Within r2SCAN with a full core hole, an O atom (neighbours Ga at 1.99 Å (which has 5 O), In at 2.15 Å (5 O), In at 2.18 Å (6 O), In at 2.45 Å (5 O); 2.8 Å from the defect) at an O vacancy (charge +2; the missing O was bonded to 3 In; nearest metals In at 2.7 Å, In at 2.7 Å, Ga at 2.8 Å, In at 2.9 Å and In at 3.2 Å) in amorphous indium gallium oxide with an atomic In:Ga ratio of 1:1 (1 eV broadening, energy scale calibrated to ZnO's measured peak) (remark: not checked against measurements; a learned potential made the glass) is found to have a maximum cross-section σ_max of the 1st of 3 O K-edge absorption peaks of 1.12 Mb, an O K-edge absorption cross section at the 2nd of 3 peaks of 0.63 Mb and an oxygen K-edge X-ray absorption cross section at peak 3 of 3 of 0.54 Mb.
An O atom (neighbours Zn at 1.91 Å (which has 4 O), In at 2.10 Å (5 O), In at 2.19 Å (6 O)) in underdense amorphous InGaZnO4 of density 4.75 g/cm³ (defect-free, quenched sample 6, 1 eV broadening, energy scale calibrated to ZnO's measured peak) was studied in r2SCAN with half a core hole (remark: not checked against measurements; a learned potential made the glass), where its maximum cross-section σ_max of the 1st of 2 O K-edge absorption peaks equals 1.19 Mb and its O K-edge absorption cross section at the 2nd of 2 peaks equals 0.75 Mb.
An O atom (neighbours Zn at 1.93 Å (which has 3 O), Zn at 1.94 Å (4 O), Zn at 2.01 Å (4 O), Zn at 2.13 Å (4 O); 1.95 Å from the defect) at an O vacancy (charge +2; the missing O was bonded to 4 Zn; nearest metals Zn at 2.1 Å, Zn at 2.4 Å, Zn at 2.5 Å, Zn at 3.1 Å and Zn at 3.2 Å) in amorphous indium zinc oxide with an atomic In:Zn ratio of 1:5 (1 eV broadening, energy scale calibrated to ZnO's measured peak) was studied in r2SCAN with a full core hole (remark: not checked against measurements; a learned potential made the glass; includes a lasting rearrangement of the glass), where its maximum cross-section σ_max of the 1st of 2 O K-edge absorption peaks equals 1.18 Mb and its O K-edge absorption cross section at the 2nd of 2 peaks equals 0.61 Mb.
An O atom (of a hydroxyl; neighbours Ga at 1.86 Å (which has 4 O), In at 2.19 Å (6 O); H at 0.995 Å; 1.0 Å from the defect) at interstitial H (charge +1; as a hydroxyl; nearest metals Ga at 2.5 Å, In at 2.7 Å, Zn at 2.8 Å, Ga at 3.1 Å and In at 3.1 Å) in amorphous In-Ga-Zn-O (In:Ga:Zn = 3:2:1) (1 eV broadening, energy scale calibrated to ZnO's measured peak) was studied in r2SCAN with half a core hole (remark: not checked against measurements; a learned potential made the glass; includes a lasting rearrangement of the glass), where its maximum cross-section σ_max of the 1st of 3 O K-edge absorption peaks equals 0.98 Mb, its O K-edge absorption cross section at the 2nd of 3 peaks equals 1.28 Mb and its oxygen K-edge X-ray absorption cross section at peak 3 of 3 equals 1.08 Mb.
An O atom (neighbours Ga at 1.88 Å (which has 5 O), Ga at 2.01 Å (6 O), In at 2.17 Å (6 O), In at 2.34 Å (6 O); 2.69 Å from the defect) at an O vacancy (charge +2; the missing O was bonded to 1 In and 2 Ga; nearest metals Ga at 2.1 Å, In at 2.1 Å, Ga at 2.2 Å, Ga at 2.6 Å and Ga at 3.4 Å) in amorphous indium gallium oxide with an atomic In:Ga ratio of 1:2 (1 eV broadening, energy scale calibrated to ZnO's measured peak) was studied in LAK with a full core hole on r2SCAN geometries (remark: not checked against measurements; a learned potential made the glass), where its maximum cross-section σ_max of the 1st of 3 O K-edge absorption peaks equals 1.14 Mb, its O K-edge absorption cross section at the 2nd of 3 peaks equals 0.60 Mb and its oxygen K-edge X-ray absorption cross section at peak 3 of 3 equals 0.62 Mb.
Within r2SCAN with a full core hole, an O atom (neighbours Ga at 1.85 Å (which has 4 O), Zn at 1.91 Å (4 O), Zn at 2.04 Å (4 O), Zn at 2.09 Å (4 O)) in amorphous gallium zinc oxide with an atomic Ga:Zn ratio of 1:5 (defect-free, quenched sample 5, 1 eV broadening, energy scale calibrated to ZnO's measured peak) (remark: not checked against measurements; a learned potential made the glass) is found to have a maximum cross-section σ_max of the 1st of 2 O K-edge absorption peaks of 1.11 Mb and an O K-edge absorption cross section at the 2nd of 2 peaks of 1.09 Mb.
An O atom (neighbours Zn at 1.87 Å (which has 4 O), Zn at 1.91 Å (4 O), Zn at 1.92 Å (4 O)) in amorphous In-Ga-Zn oxide (In:Ga:Zn = 1:3:6) (defect-free, quenched sample 7, 1 eV broadening, energy scale calibrated to ZnO's measured peak) was studied in r2SCAN with half a core hole (remark: not checked against measurements; a learned potential made the glass), where its maximum cross-section σ_max of the 1st of 3 O K-edge absorption peaks equals 0.78 Mb, its O K-edge absorption cross section at the 2nd of 3 peaks equals 1.20 Mb and its oxygen K-edge X-ray absorption cross section at peak 3 of 3 equals 0.52 Mb.
An O atom (neighbours Ga at 1.86 Å (which has 4 O), Ga at 1.91 Å (4 O), In at 2.10 Å (5 O); 1.48 Å from the defect) at an O vacancy (charge +2; the missing O was bonded to 1 In and 2 Ga; nearest metals Ga at 1.9 Å, In at 2.0 Å, Ga at 2.2 Å, In at 2.9 Å and Ga at 3.6 Å) in amorphous In-Ga-Zn-O (In:Ga:Zn = 2:3:1) (1 eV broadening, energy scale calibrated to ZnO's measured peak) was studied in r2SCAN with half a core hole (remark: not checked against measurements; a learned potential made the glass; includes a lasting rearrangement of the glass), where its maximum cross-section σ_max of the 1st of 4 O K-edge absorption peaks equals 0.90 Mb, its O K-edge absorption cross section at the 2nd of 4 peaks equals 1.18 Mb, its oxygen K-edge X-ray absorption cross section at peak 3 of 4 equals 0.94 Mb and its σ_peak (O K-edge, peak 4 of 4) equals 0.44 Mb.